When the band of the O-H stretch of hydrogen-bonded OH bonded to Si (one mode per cell) at the reacting site after the step Hf-O-H* + Ti(OMe)4 → Hf-O-Ti(OMe)3* + MeOH (earlier: HfCl4 binds at O-H and loses Cl as HCl, then H2O replaces the grafted group's Cl with OH, releasing HCl (three times)) on α-cristobalite SiO2(101) with 4.9 single silanols per nm² (1.6 nm² cell) is calculated with r²SCAN+rVV10 (remark: such values missed their lab check in r2SCAN+rVV10; the product may have lower forms), the harmonic normal-mode frequency is 3090 cm-1 and the harmonic frequency with H replaced by D is 2262 cm-1.
We ran r²SCAN+rVV10 on the band of the C-C stretch of CH3 bonded to C (mixed with the rock of CH3 bonded to C; skeletal bend at S bonded to C and two Hf; the higher in wavenumber of 2 such; one mode per cell) at the reacting site after the step OH* + EtSH → SEt* + H2O on (-111) facet of monoclinic HfO₂ hydroxylated to 2.3 terminal and 2.3 bridging OH sites per nm² (1.3 nm² surface cell) (remark: such values missed their lab check in r2SCAN+rVV10; the product may have lower forms) and found that its harmonic normal-mode frequency is 1064 cm-1 and its harmonic frequency with H replaced by D is 899 cm-1.